We ran r2SCAN+rVV10 on Gd-doped wurtzite Al0.75Sc0.25N with Gd on 2.08% of cation sites (fully relaxed Al35Sc12GdN48 supercell, one special quasi-random structure) (remark: not checked against measurements) and found that its a-axis length is 3.233 Å and its c-axis lattice parameter is 5.021 Å.
We ran B2GP-PLYP-D3(BJ)//ωB97X-D3(BJ) on the dissociative (e,2e) reaction of gas-phase CH3CHF2 leading to atomic H and rearranged CHF2CH2⁺ (parent molecule: 1,1-difluoroethane) (remark: this method's mean absolute error is over its lab check's limit) and found that its thermodynamic threshold energy at 0 K is 11.94 eV.
We ran rev-vdW-DF2 on the reaction cod* + O* → cyclo[CCH2CH2CHCHCH2CH2CH]* + OH* on Ir(111) (cod: 1,5-cyclooctadiene) and found that its C–H distance in the transition state, breaking bond is 1.33 Å, its r(H···O) of the newly forming bond in the transition structure is 1.28 Å, its modulus of the imaginary harmonic frequency of the transition structure on a rigid slab is 1379 cm^-1, its net QTAIM charge on the adsorbate in the transition state is -0.66 e and its zero-point vibrational energy correction to the forward reaction barrier is -0.16 eV.
We ran r2SCAN+rVV10 on Si2Cl6 on unpassivated amorphous InGaZnO4 (adsorbed without dissociation, 0.86/nm²) (remark: one small patch, and a learned potential made the glass; at best metastable, as a reacted form is lower in r2SCAN+rVV10) and found that its E_def,surf is 0.88 eV, its ΔE_def of the adsorbate is 3.11 eV, its interaction energy of the strained adsorbate and surface in the distortion/interaction analysis is -5.99 eV and its Ec^nl contribution to E_ads is -0.64 eV.
When Fe on the In site (FeIn) in cubic In2O3 (charge 0, spin 5/2, on the In site with 6 O at a mean 2.19 Å, about C2 symmetry, nucleus: In with 6 O at 2.12 to 2.24 Å, 3.35 Å from the atom with the most spin, mean of 2 alike) is calculated with hybrid DFT (HSE06) (remark: the sign means little, as η is near 1), the ¹¹⁵In nuclear quadrupole coupling constant is -104 MHz and the η is 0.90.
We ran DFT (r2SCAN) on a substitutional Cr dopant (CrW) in body-centered cubic W (remark: the same calculation in PBEsol missed its lab check) and found that its elastic dipole P, with Pij = P δij (positive for expansion of the host) is -7.6 eV.
When a Ga atom (bonded to 4 O at 1.78 to 1.97 Å) in amorphous gallium zinc oxide with an atomic Ga:Zn ratio of 1:2 (melt-quench model no. 2, without defects) is calculated with DFT (r2SCAN) (remark: such values missed their lab check; a learned potential made the glass; the sign means little, as η is near 1), the nuclear quadrupole coupling constant C_Q of ⁷¹Ga is 27.0 MHz and the quadrupole asymmetry parameter η is 0.95.
When H2O on Al-terminated θ-CuAl2(001) is calculated with RPBE//rev-vdW-DF2 (remark: the same calculation in rev-vdW-DF2 missed its lab check on binding energies), the harmonic-oscillator adsorption free energy at 10 Pa, 200 °C is 0.82 eV, the harmonic-oscillator adsorption free energy at 10 Pa, 300 °C is 1.04 eV and the harmonic-oscillator adsorption free energy at 10 Pa, 400 °C is 1.26 eV.
We ran DFT (r2SCAN) on W diffusing interstitially in TiC (Fm-3m) and found that its Bader charge on W in the most stable configuration is 1.62 e, its magnetic moment of W in the lowest-energy state is 0.0 μ_B, its relaxation volume Ω_rel of the lowest-energy state is 24.9 Å3, its nearest tungsten-carbon separation in the lowest-energy state is 1.98 Å and its nearest tungsten-titanium separation in the lowest-energy state is 2.39 Å.
We ran r2SCAN-D4//ωB97X-D3(BJ) on the gas-phase dissociative ionization e⁻ + Hf(tBu)(OMe)3 → Hf(tBu)(OMe)2 + OCH3⁺ (rearranged) + 2 e⁻ (remark: not checked against measurements) and found that its thermodynamic threshold energy at 0 K is 12.55 eV.
When the gas-phase reaction ZrCl4(CO) → ZrCl4 + CO is calculated with PBE0-D3(BJ) (remark: not checked against measurements), the bond strength as the dissociation enthalpy at T = 298 K is 26.0 kJ mol⁻¹ and the reaction entropy change at 298 K, 1 bar is 129 J/(mol K).
When Bi-doped antipolar orthorhombic Pbca ZrO2 with 18.8% Bi on the cation sites and 4.69% charge-compensating O vacancies on the O sites (fully relaxed Zr26Bi6O61 supercell, one special quasi-random structure) is calculated with r2SCAN+rVV10, the mean atomic charge of Bi from Bader analysis is 1.96 e, the mean atomic charge of Zr from Bader analysis is 2.68 e and the mean atomic charge of O from Bader analysis is -1.33 e.
We ran transition-state theory on PBEsol with r2SCAN+rVV10's prefactor on a single Mo adatom on Ta(110) with In in a quarter of its top layer (remark: not checked against measurements; the added element's arrangement is assumed) and found that its hopping rate per path in the easiest direction at 25 °C is 9.2e-16 s⁻¹, its hopping rate per path in the easiest direction at 100 °C is 3.8e-10 s⁻¹, its hopping rate per path in the easiest direction at 250 °C is 0.00096 s⁻¹ and its hopping rate per path in the easiest direction at 400 °C is 3.4 s⁻¹.
We ran ωB97M-V/SMD//B3LYP-D4 on Si–O bond cleavage in Si(OH)3-OAl(OH)2(H2O) (aluminum silicate cluster model) by OH⁻ in aqueous solution (3 extra explicit H2O, [etchant] = 1 M, associative pathway) (remark: this method missed its lab check; the metal has fewer neighbors than in many solids, so may react far more easily than its film; the metal may hold too few waters; forms with a further bridge, which can be much lower, were left out) and found that its gas-phase electronic contribution to the activation free energy at 25 °C is 116.7 kJ mol⁻¹, its implicit solvation contribution to the free energy barrier at 25 °C is -4.2 kJ mol⁻¹, its ZPE part of the Gibbs barrier (25 °C) is -5.3 kJ mol⁻¹, its thermal enthalpy term ΔH‡_therm of the Gibbs energy of activation at 25 °C is -4.6 kJ mol⁻¹ and its −TΔS‡ at 25 °C is 10.4 kJ mol⁻¹.
When the gas-phase reaction AlMe2(OiPr) + H2O → AlMe2(OH) + iPrOH is calculated with transition-state theory on PBE0-D3(BJ) (remark: not checked against measurements; the saddle lies below the separated products; the reactants first form a complex; the barrier from the reactants' complex may be much higher; at the collision or kT/h limit), the log10(k_obs/s⁻¹) under pseudo-first-order conditions, 100 Pa co-reactant, 300 °C is 6.9.
We ran r2SCAN molecular dynamics on the recoil ejection of Al from the surface of bare α-Al2O3(0001) (kick 25° from the outward normal at a random open azimuth to the Al atom, which has 3 Al-O bonds to the surface and is outermost, 1.37 nm² cell at 0 K, one trajectory after a recoil of 18.42 eV) and found that its E⊥(Al) at t = 52.48 fs is 2.43 eV and its E⊥(Al) at t = 64.92 fs is 1.95 eV.